{"formula": "amorphous In-Zn oxide (In:Zn = 1:2)", "case": "In atom (bonded to 6 O; 2.98 Å from the defect) at interstitial H (charge -1; as a hydroxyl; nearest metals Zn at 2.3 Å, Zn at 2.5 Å, In at 2.6 Å, In at 2.6 Å and In at 2.8 Å)", "xc": "DFT-r2SCAN", "remark": "not checked against measurements; a learned potential made the glass; it may ionize in a larger cell; metals trap two of the electrons, and in HSE06 such forms are almost never as stable as charge +1; includes a lasting rearrangement of the glass; without the cell's charged background, about 0.2 eV higher per unit of positive charge; with the core hole its sign may differ", "initial-state In 1s binding-energy shift (relative to its element's mean in the defect-free film) [eV]": -0.17, "initial-state In 1s binding-energy shift (relative to the same atom without the defect) [eV]": 0.21}
{"formula": "amorphous In-Zn oxide (In:Zn = 5:1)", "case": "In atom (bonded to 5 O; 3.89 Å from the defect) at an O vacancy (charge +2; the missing O was bonded to 3 In; nearest metals In at 2.3 Å, In at 2.5 Å, In at 3.2 Å, In at 3.6 Å and In at 3.7 Å)", "xc": "DFT-r2SCAN", "remark": "not checked against measurements; a learned potential made the glass; includes a lasting rearrangement of the glass; without the cell's charged background, about 0.2 eV higher per unit of positive charge; with the core hole its sign may differ", "initial-state In 1s binding-energy shift (relative to its element's mean in the defect-free film) [eV]": -0.12, "initial-state In 1s binding-energy shift (relative to the same atom without the defect) [eV]": -0.10}
{"formula": "amorphous In-Ga oxide (In:Ga = 3:1)", "case": "In atom (bonded to 6 O; 3.81 Å from the defect) at an O vacancy holding one H (charge -1; as H on metal; the missing O was bonded to 3 In and 1 Ga; nearest metals Ga at 1.7 Å, In at 1.9 Å, In at 2.4 Å, In at 2.5 Å and In at 3.6 Å)", "xc": "DFT-r2SCAN", "remark": "not checked against measurements; a learned potential made the glass; it may ionize in a larger cell; metals trap two of the electrons, and in HSE06 such forms are almost never as stable as charge +1; without the cell's charged background, about 0.2 eV higher per unit of positive charge; with the core hole its sign may differ", "initial-state In 1s binding-energy shift (relative to its element's mean in the defect-free film) [eV]": 0.24, "initial-state In 1s binding-energy shift (relative to the same atom without the defect) [eV]": 0.00}
{"formula": "amorphous 10:1:1 indium-gallium-zinc oxide", "case": "In atom (with a share of the trapped electrons; neighbours O at 2.07, 2.09 and 2.20 Å; nearest metal In at 2.86 Å; 1.93 Å from the defect) at an O vacancy (charge 0; the missing O was bonded to 4 In; nearest metals In at 1.5 Å, In at 1.9 Å, In at 2.4 Å, In at 2.6 Å and In at 3.7 Å)", "xc": "DFT-r2SCAN", "remark": "not checked against measurements; a learned potential made the glass; includes a lasting rearrangement of the glass; with the core hole its sign may differ", "initial-state In 1s binding-energy shift (relative to its element's mean in the defect-free film) [eV]": 0.42, "initial-state In 1s binding-energy shift (relative to the same atom without the defect) [eV]": 0.19}
{"formula": "amorphous In-Zn oxide (In:Zn = 2:1)", "case": "In atom (bonded to 5 O; to 6 O without the defect; 2.60 Å from the defect) at an O vacancy (charge +2; the missing O was bonded to 3 In and 1 Zn; nearest metals Zn at 2.0 Å, In at 2.4 Å, In at 2.5 Å, In at 2.6 Å and In at 3.3 Å)", "xc": "DFT-r2SCAN", "remark": "not checked against measurements; a learned potential made the glass; without the cell's charged background, about 0.2 eV higher per unit of positive charge; with the core hole its sign may differ", "initial-state In 1s binding-energy shift (relative to its element's mean in the defect-free film) [eV]": 0.36, "initial-state In 1s binding-energy shift (relative to the same atom without the defect) [eV]": 0.40}
{"formula": "amorphous In-Ga oxide (In:Ga = 1:2)", "case": "In atom (bonded to 6 O; 3.63 Å from the defect) at an O vacancy (charge +2; the missing O was bonded to 2 In and 2 Ga; nearest metals Ga at 2.3 Å, In at 2.4 Å, Ga at 2.4 Å, In at 2.4 Å and Ga at 3.3 Å)", "xc": "DFT-r2SCAN", "remark": "not checked against measurements; a learned potential made the glass; without the cell's charged background, about 0.2 eV higher per unit of positive charge; with the core hole its sign may differ", "initial-state In 1s binding-energy shift (relative to its element's mean in the defect-free film) [eV]": 0.24, "initial-state In 1s binding-energy shift (relative to the same atom without the defect) [eV]": 0.05}
{"formula": "a-InGaZnO4 at a low density of 5.53 g/cm³", "case": "In atom (bonded to 5 O; to 6 O without the defect; 2.61 Å from the defect) at an O vacancy (charge 0; the missing O was bonded to 2 In and 2 Ga; nearest metals Ga at 1.8 Å, In at 1.9 Å, Ga at 2.4 Å, In at 2.6 Å and Ga at 3.4 Å)", "xc": "DFT-r2SCAN", "remark": "not checked against measurements; a learned potential made the glass; with the core hole its sign may differ", "initial-state In 1s binding-energy shift (relative to its element's mean in the defect-free film) [eV]": 0.08, "initial-state In 1s binding-energy shift (relative to the same atom without the defect) [eV]": 0.17}
{"formula": "amorphous 3:2:1 indium-gallium-zinc oxide", "case": "In atom (bonded to 6 O; 3.87 Å from the defect) at an O vacancy (charge 0; the missing O was bonded to 1 In and 2 Ga; nearest metals In at 1.7 Å, Ga at 1.8 Å, Ga at 2.6 Å, Ga at 3.1 Å and In at 3.8 Å)", "xc": "DFT-r2SCAN", "remark": "not checked against measurements; a learned potential made the glass; with the core hole its sign may differ", "initial-state In 1s binding-energy shift (relative to its element's mean in the defect-free film) [eV]": -0.15, "initial-state In 1s binding-energy shift (relative to the same atom without the defect) [eV]": -0.05}